Computed values

Formula & Case & Theory & Remark & Base-10 logarithm of the per-site net rate in s⁻¹ at 150 °C, assuming no competing reactions & Base-10 logarithm of the per-site net rate in s⁻¹ at 250 °C, assuming no competing reactions & Base-10 logarithm of the per-site net rate in s⁻¹ at 350 °C, assuming no competing reactions \\
\hline
bare Ru(0001) surface & reaction [C5H6O2]H* + CoCp2 → [C5H6O2]Co(C5H5)* + CpH (CoCp2 = bis(cyclopentadienyl)cobalt) at a full inhibitor layer of acetylacetone (enol) (bound by Hacac → C5H7O2* + ½ H2; 2.5 per nm²), in-plane cell area 1.57 nm², pressure of the gas 10 Pa & transition-state theory on rev-vdW-DF2//r2SCAN+rVV10 & not checked against measurements; with estimated vibrations & -14.8 & -12.1 & -10.3 \\